Calculated properties

| crystal | case | functional | remark | result |
|---|---|---|---|---|
| Si(100)-(2×1):H with one H per dimer atom | reaction Si-H* + MoO2Cl2 → Si-MoO2Cl* + HCl (with one of its O inserted into a bond of the surface), 1.18 nm² supercell, gas pressure 10 Pa | transition-state theory on r2SCAN+rVV10 | this method missed its lab check on sticking probabilities; a lower, reacted state exists; a spin crossing wasn't calculated; a structure isn't fully relaxed; other bonds change too; the saddle may be that of another motion; with estimated vibrations | log10 of the net rate per site in s⁻¹, ignoring competing reactions (150 °C) -8.3; log10 of the net rate per site in s⁻¹, ignoring competing reactions (250 °C) -6.6; log10 of the net rate per site in s⁻¹, ignoring competing reactions (350 °C) -5.5; log10 of the net rate per site in s⁻¹, ignoring competing reactions (450 °C) -4.6 |
| hydroxylated monoclinic ZrO2(-111), with 4.5 bridging OH per nm², carrying the product of Ru(acac)2(CO)2 → Ru(acac)(CO)2* + acac* | reaction Ru(acac)(CO)2* + H2 → RuH(CO)2* + Hacac, 1.33 nm² supercell, gas pressure 10 Pa | transition-state theory on r2SCAN+rVV10 | not checked against measurements; a higher saddle may lie on the way; the precursor's own reaction is doubtful | log10 of the net rate per site in s⁻¹, ignoring competing reactions (150 °C) -13.3; log10 of the net rate per site in s⁻¹, ignoring competing reactions (250 °C) -10.1; log10 of the net rate per site in s⁻¹, ignoring competing reactions (350 °C) -8.0; log10 of the net rate per site in s⁻¹, ignoring competing reactions (450 °C) -6.5 |
| amorphous HfO2 with 6.7 OH per nm² | reaction O-[C3H9Si]* + Hf(NO3)4 → O-Hf(NO3)3* + [C3H9Si]NO3 at a full inhibitor layer of (dimethylamino)trimethylsilane (bound by SiMe3(NMe2) + H* → SiC3H9* + C2H7N; 2.5 per nm²), 1.19 nm² cell, gas at 10 Pa | transition-state theory on HSE06-D3(BJ)//r2SCAN+rVV10 | not checked against measurements; one patch of a glass that a learned potential made; with estimated vibrations | log10 of the net rate per site in s⁻¹, ignoring competing reactions (150 °C) -23.1; log10 of the net rate per site in s⁻¹, ignoring competing reactions (250 °C) -19.4; log10 of the net rate per site in s⁻¹, ignoring competing reactions (350 °C) -16.9 |
| amorphous SiO₂ surface bearing 4.1 OH groups per nm² | reaction O-H* + RuO4 → O-RuO3(OH)* at a full inhibitor layer of (dimethylamino)dimethyl(octyl)silane (bound by SiMe2(nOct)(NMe2) + H* → SiC10H23* + C2H7N; 2.8 per nm²), 1.45 nm² supercell, gas pressure 10 Pa | transition-state theory on r2SCAN+rVV10 | not checked against measurements; an unconfirmed saddle; one patch of a glass that a learned potential made; the product can fall back, so it assumes a further step that takes 1 s; the slab has a lower form; with estimated vibrations | log10 of the net rate per site in s⁻¹, ignoring competing reactions (150 °C) -25.4; log10 of the net rate per site in s⁻¹, ignoring competing reactions (250 °C) -22.8; log10 of the net rate per site in s⁻¹, ignoring competing reactions (350 °C) -21.1 |
| amorphous WO3 with 4.1 OH per nm² (a model of tungsten's native oxide) | reaction O-H* + MoCl5 → O-MoCl4* + HCl at a full inhibitor layer of acetic acid (bound by AcOH + OH* → C2H3O2* + H2O; 3.4 per nm²), 1.46 nm² cell, gas at 10 Pa | transition-state theory on optB88-vdW//r2SCAN+rVV10 | not checked against measurements; a product has no bond to the surface, and might desorb; a surface atom is drawn up, over an unknown barrier; an unconfirmed saddle; may be too low, as electrons probably enter the slab's coarsely sampled conduction band; one patch of a glass that a learned potential made; with estimated vibrations | log10 of the net rate per site in s⁻¹, ignoring competing reactions (250 °C) -6.1; log10 of the net rate per site in s⁻¹, ignoring competing reactions (400 °C) -4.8; log10 of the net rate per site in s⁻¹, ignoring competing reactions (550 °C) -3.9 |
| clean (100)-oriented TiN surface | reaction WCl5 → WCl4* + Cl* at a full inhibitor layer of bis(dimethylamino)dimethylsilane (bound by SiMe2(NMe2)2 → SiC4H12N* + C2H6N*; 1.1 per nm²), 1.78 nm² supercell, gas pressure 10 Pa | transition-state theory on rev-vdW-DF2//r2SCAN+rVV10 | not checked against measurements; a higher saddle may lie on the way; its electronic state is in doubt; no saddle was found; the product can fall back, so it assumes a further step that takes 1 s; the products lie above the transition state; with estimated vibrations | log10 of the net rate per site in s⁻¹, ignoring competing reactions (250 °C) -8.0; log10 of the net rate per site in s⁻¹, ignoring competing reactions (400 °C) -6.2; log10 of the net rate per site in s⁻¹, ignoring competing reactions (550 °C) -5.3 |
| disordered RuO2 layer on Ru(0001), with 3.8 OH per nm² (a model of ruthenium's native oxide) | reaction hexyne → C6H10* (in which the surface's O-H bond parts; hexyne = 3-hexyne), 1.57 nm² cell, gas at 10 Pa | transition-state theory on rev-vdW-DF2//r2SCAN+rVV10 | this method missed its lab check on sticking probabilities; its electronic state is in doubt; one patch of a glass that a learned potential made; the saddle covers only part of the step | log10 of the net rate per site in s⁻¹, ignoring competing reactions (150 °C) 0.9; log10 of the net rate per site in s⁻¹, ignoring competing reactions (250 °C) 0.6; log10 of the net rate per site in s⁻¹, ignoring competing reactions (350 °C) 0.3; log10 of the net rate per site in s⁻¹, ignoring competing reactions (450 °C) 0.2 |
| amorphous Al₂O₃ surface bearing 7.2 OH groups per nm² | reaction [C6H6N]* + GaCl3 → Cl* + [C6H6N]GaCl2 at a full inhibitor layer of aniline (bound by aniline + OH* → C6H6N* + H2O; 4.5 per nm²), 1.11 nm² supercell, gas pressure 10 Pa | transition-state theory on rev-vdW-DF2//r2SCAN+rVV10 | not checked against measurements; an unconfirmed saddle; one patch of a glass that a learned potential made; the slab has a lower form; with estimated vibrations | log10 of the net rate per site in s⁻¹, ignoring competing reactions (150 °C) -17.9; log10 of the net rate per site in s⁻¹, ignoring competing reactions (250 °C) -14.9; log10 of the net rate per site in s⁻¹, ignoring competing reactions (350 °C) -12.9 |
| Cu (111), bare | reaction Hf(MeCp)2Me2 → Hf(MeCp)2Me* + Me* (Hf(MeCp)2Me2 = dimethylbis(methylcyclopentadienyl)hafnium) at a full inhibitor layer of aniline (bound by aniline → C6H6N* + ½ H2; 5.4 per nm²), 1.48 nm² supercell, gas pressure 10 Pa | transition-state theory on optB88-vdW//r2SCAN+rVV10 | not checked against measurements; a higher saddle may lie on the way; a surface atom is drawn up, over an unknown barrier; from a constrained structure, not a true saddle; the product can fall back, so it assumes a further step that takes 1 s; with estimated vibrations | log10 of the net rate per site in s⁻¹, ignoring competing reactions (150 °C) -32.1; log10 of the net rate per site in s⁻¹, ignoring competing reactions (250 °C) -28.6; log10 of the net rate per site in s⁻¹, ignoring competing reactions (350 °C) -26.3 |
| AlN(0001), with NH2 on three in four of the top Al atoms and NH3 on the rest, carrying the product of N-H* + Ru(acac)3 → N-Ru(acac)2* + Hacac | reaction Ru(acac)2* + H2 → RuH(acac)* + Hacac, 1.00 nm² supercell, gas pressure 10 Pa | transition-state theory on r2SCAN+rVV10 | not checked against measurements; a lower path may exist; the polar slab has an unscreened field; the precursor's own reaction is doubtful | log10 of the net rate per site in s⁻¹, ignoring competing reactions (150 °C) -9.1; log10 of the net rate per site in s⁻¹, ignoring competing reactions (250 °C) -6.9; log10 of the net rate per site in s⁻¹, ignoring competing reactions (350 °C) -5.4; log10 of the net rate per site in s⁻¹, ignoring competing reactions (450 °C) -4.4 |
| Ru (0001), bare | reaction [C6H15O3Si]* + Ru(PhEt)(Et-chd) → [C6H15O3Si]Ru(PhEt)* + Et-chd (Ru(PhEt)(Et-chd) = (1-ethyl-1,4-cyclohexadiene)(ethylbenzene)ruthenium) at a full inhibitor layer of trimethoxy(propyl)silane (bound by Si(nPr)(OMe)3 → SiC6H15O3* + ½ H2; 1.9 per nm²), less one molecule per cell,, 1.57 nm² supercell, gas pressure 10 Pa | transition-state theory on optB88-vdW//r2SCAN+rVV10 | not checked against measurements; from a constrained structure, not a true saddle; the constraint may raise the top; with estimated vibrations | log10 of the net rate per site in s⁻¹, ignoring competing reactions (150 °C) -27.5; log10 of the net rate per site in s⁻¹, ignoring competing reactions (250 °C) -19.9; log10 of the net rate per site in s⁻¹, ignoring competing reactions (350 °C) -16.5 |
| W(110), with half a layer of O in threefold hollows (2×1) | reaction [C6H6N]* + Hf(NMe2)4 → NMe2* + [C6H6N]Hf(NMe2)3 (Hf(NMe2)4 = tetrakis(dimethylamido)hafnium) at a full inhibitor layer of aniline (bound by aniline → C6H6N* + ½ H2; 3.5 per nm²), less one molecule per cell,, 1.70 nm² cell, gas at 10 Pa | transition-state theory on optB88-vdW//r2SCAN+rVV10 | not checked against measurements; from a constrained structure, not a true saddle; the separated products may be too high; with estimated vibrations | log10 of the net rate per site in s⁻¹, ignoring competing reactions (150 °C) -18.9; log10 of the net rate per site in s⁻¹, ignoring competing reactions (250 °C) -16.6; log10 of the net rate per site in s⁻¹, ignoring competing reactions (350 °C) -15.1 |
| Mo (110), bare | reaction [C8H18O3P]* + Mo(CO)6 → [C8H18O3P]Mo(CO)5* + CO at a full inhibitor layer of octylphosphonic acid (bound by OctPO3H2 → PC8H18O3* + ½ H2; 5.9 per nm²), 1.54 nm² supercell, gas pressure 10 Pa | transition-state theory on rev-vdW-DF2//r2SCAN+rVV10 | not checked against measurements; from a constrained structure, not a true saddle; the final products' energy is unknown; with estimated vibrations | log10 of the net rate per site in s⁻¹, ignoring competing reactions (150 °C) -144.2; log10 of the net rate per site in s⁻¹, ignoring competing reactions (250 °C) -117.3; log10 of the net rate per site in s⁻¹, ignoring competing reactions (350 °C) -99.1 |
| clean CoSi₂(111) terminated by a Si-Co-Si trilayer | reaction Hf(NMe2)4 → Hf(NMe2)3* + NMe2* (Hf(NMe2)4 = tetrakis(dimethylamido)hafnium) at a full inhibitor layer of aniline (bound by aniline → C6H6N* + H*; 3.6 per nm²), less one molecule per cell,, 1.10 nm² supercell, gas pressure 10 Pa | transition-state theory on optB88-vdW//r2SCAN+rVV10 | not checked against measurements; from a constrained structure, not a true saddle; the product can fall back, so it assumes a further step that takes 1 s; with estimated vibrations | log10 of the net rate per site in s⁻¹, ignoring competing reactions (150 °C) -36.9; log10 of the net rate per site in s⁻¹, ignoring competing reactions (250 °C) -33.9; log10 of the net rate per site in s⁻¹, ignoring competing reactions (350 °C) -31.8 |
| bare Co(0001) | reaction MoCl5 → MoCl4* + Cl* at a full inhibitor layer of ethanol (bound by EtOH → C2H5O* + ½ H2; 5.4 per nm²), 1.47 nm² cell, gas at 10 Pa | transition-state theory on optB88-vdW//r2SCAN+rVV10 | not checked against measurements; a product has no bond to the surface, and might desorb; from a constrained structure, not a true saddle; the adsorbed precursor is ionized, so this holds only at about one per cell; the product can fall back, so it assumes a further step that takes 1 s; the top may be a constrained point on the way into the layer; with estimated vibrations | log10 of the net rate per site in s⁻¹, ignoring competing reactions (250 °C) -2.5; log10 of the net rate per site in s⁻¹, ignoring competing reactions (400 °C) -3.1; log10 of the net rate per site in s⁻¹, ignoring competing reactions (550 °C) -5.0 |
| amorphous InGaZnO4 with 6.9 OH per nm² | reaction O-H* + Hf(OtBu)4 → O-Hf(OtBu)3* + tBuOH (Hf(OtBu)4 = tetrakis(tert-butoxo)hafnium), 2.33 nm² cell, gas at 10 Pa | transition-state theory on HSE06-D3(BJ)//r2SCAN+rVV10 | r2SCAN+rVV10 missed its lab check on sticking probabilities; includes a rearrangement of the surface; one patch of a glass that a learned potential made; the adsorbed molecule has a nearly broken bond; the slab has a lower form | log10 of the net rate per site in s⁻¹, ignoring competing reactions (150 °C) 4.1; log10 of the net rate per site in s⁻¹, ignoring competing reactions (250 °C) 4.0; log10 of the net rate per site in s⁻¹, ignoring competing reactions (350 °C) 4.0; log10 of the net rate per site in s⁻¹, ignoring competing reactions (450 °C) 4.0 |
| clean (100)-oriented TiC surface | reaction RuCp2 → C10H9Ru* + H* (by C-H scission; RuCp2 = bis(cyclopentadienyl)ruthenium), 1.21 nm² supercell, gas pressure 10 Pa | transition-state theory on r2SCAN+rVV10 | this method missed its lab check on sticking probabilities; the product can fall back, so it assumes a further step that takes 1 s | log10 of the net rate per site in s⁻¹, ignoring competing reactions (150 °C) -2.5; log10 of the net rate per site in s⁻¹, ignoring competing reactions (250 °C) -2.0; log10 of the net rate per site in s⁻¹, ignoring competing reactions (350 °C) -1.7; log10 of the net rate per site in s⁻¹, ignoring competing reactions (450 °C) -2.8 |
| amorphous Si3N4 with 4.3 NH2 and 4.3 NH per nm², carrying the product of N-H* + Ru(cymene)(chd) → N-Ru(cymene)(chd·H)* | reaction Ru(cymene)(chd·H)* + H2 → Ru(chd·H)(H2)* + cymene (with the co-reactant's H-H bond parted), 1.16 nm² supercell, gas pressure 10 Pa | transition-state theory on r2SCAN+rVV10 | not checked against measurements; a lower path may exist; crowded by its periodic images; its edge-sharing tetrahedra may be unusually reactive; one patch of a glass that a learned potential made; the reference surface relaxed to a lower form; the saddle covers only part of the step; the slab has a lower form; the surface rearranged as it relaxed; with estimated vibrations | log10 of the net rate per site in s⁻¹, ignoring competing reactions (150 °C) -6.1; log10 of the net rate per site in s⁻¹, ignoring competing reactions (250 °C) -4.4; log10 of the net rate per site in s⁻¹, ignoring competing reactions (350 °C) -3.3; log10 of the net rate per site in s⁻¹, ignoring competing reactions (450 °C) -2.5 |
| Si₀.₅Ge₀.₅(100) with Si–Ge dimers each carrying OH on the Si and H on the Ge, the OH alternating sides along the row | reaction Ge-H* + MoOCl4 → Ge-(MoOCl4·H)*, 1.22 nm² supercell, gas pressure 10 Pa | transition-state theory on optB88-vdW//r2SCAN+rVV10 | r2SCAN+rVV10 missed its lab check on sticking probabilities; an electron probably moves on adsorption; one random arrangement of the alloy; the product can fall back, so it assumes a further step that takes 1 s; with estimated vibrations | log10 of the net rate per site in s⁻¹, ignoring competing reactions (150 °C) -12.9; log10 of the net rate per site in s⁻¹, ignoring competing reactions (250 °C) -10.7; log10 of the net rate per site in s⁻¹, ignoring competing reactions (350 °C) -9.2; log10 of the net rate per site in s⁻¹, ignoring competing reactions (450 °C) -8.8 |
| amorphous MoO3 with 4.1 OH per nm² (a model of molybdenum's native oxide) | reaction [C2H5O]* + HfCl4 → Cl* + [C2H5O]HfCl3 at a full inhibitor layer of ethanol (bound by EtOH + OH* → C2H5O* + H2O; 3.4 per nm²), 1.46 nm² cell, gas at 10 Pa | transition-state theory on ωB97M-V//r2SCAN+rVV10 | not checked against measurements; from a constrained structure, not a true saddle; its electronic state is in doubt; one patch of a glass that a learned potential made; with estimated vibrations | log10 of the net rate per site in s⁻¹, ignoring competing reactions (150 °C) 1.2; log10 of the net rate per site in s⁻¹, ignoring competing reactions (250 °C) 3.8; log10 of the net rate per site in s⁻¹, ignoring competing reactions (350 °C) 3.7 |
| Rh (111), bare | reaction SiMe3(NMe2) → C5H14NSi* + H* (by C-H scission; SiMe3(NMe2) = (dimethylamino)trimethylsilane), 0.99 nm² supercell, gas pressure 10 Pa | transition-state theory on r2SCAN+rVV10 | this method missed its lab check on sticking probabilities; assumes that the H is carried off; r2SCAN+rVV10's magnetism here may be an artefact; with estimated vibrations | log10 of the net rate per site in s⁻¹, ignoring competing reactions (150 °C) 4.4; log10 of the net rate per site in s⁻¹, ignoring competing reactions (250 °C) 4.3; log10 of the net rate per site in s⁻¹, ignoring competing reactions (350 °C) 4.3; log10 of the net rate per site in s⁻¹, ignoring competing reactions (450 °C) 4.3 |
| OH-covered wurtzite CoO(0001) (5.7 bridging OH/nm²) as a model for the native oxide on Co | reaction O-[C6H11]* + MoCl5 → O-MoCl4* + [C6H11]Cl* at a full inhibitor layer of 3-hexyne (bound by hexyne + H* → C6H11*; 2.8 per nm²), 1.40 nm² supercell, gas pressure 10 Pa | transition-state theory on rev-vdW-DF2//r2SCAN+rVV10 | not checked against measurements; a higher saddle may lie on the way; a product has no bond to the surface, and might desorb; a surface atom is drawn up, over an unknown barrier; an unconfirmed saddle; its electronic state is in doubt; other bonds change too; the adsorbed precursor is ionized, so this holds only at about one per cell; this method nearly closes the oxide's gap; with estimated vibrations | log10 of the net rate per site in s⁻¹, ignoring competing reactions (250 °C) -17.2; log10 of the net rate per site in s⁻¹, ignoring competing reactions (400 °C) -13.5; log10 of the net rate per site in s⁻¹, ignoring competing reactions (550 °C) -11.1 |
| hydroxylated (0001) face of hexagonal La₂O₃ at an areal OH density of 10.0 nm⁻² | reaction O-H* + Ru(EtCp)2 → O-Ru(EtCp)* + EtCpH (Ru(EtCp)2 = bis(ethylcyclopentadienyl)ruthenium), 1.20 nm² supercell, gas pressure 10 Pa | transition-state theory on ωB97M-V//r2SCAN+rVV10 | r2SCAN+rVV10 missed its lab check on sticking probabilities; the slab has a lower form; the surface has many forms, and lower ones may exist | log10 of the net rate per site in s⁻¹, ignoring competing reactions (150 °C) -22.6; log10 of the net rate per site in s⁻¹, ignoring competing reactions (250 °C) -18.6; log10 of the net rate per site in s⁻¹, ignoring competing reactions (350 °C) -15.8; log10 of the net rate per site in s⁻¹, ignoring competing reactions (450 °C) -13.8 |
| clean (110)-oriented NiAl surface | reaction MoOCl4 → MoCl4* + O*, 0.92 nm² supercell, gas pressure 10 Pa | transition-state theory on rev-vdW-DF2//r2SCAN+rVV10 | this method missed its lab check on sticking probabilities; a higher saddle may lie on the way; the product can fall back, so it assumes a further step that takes 1 s | log10 of the net rate per site in s⁻¹, ignoring competing reactions (150 °C) 1.2; log10 of the net rate per site in s⁻¹, ignoring competing reactions (250 °C) 0.8; log10 of the net rate per site in s⁻¹, ignoring competing reactions (350 °C) 0.6; log10 of the net rate per site in s⁻¹, ignoring competing reactions (450 °C) 0.4 |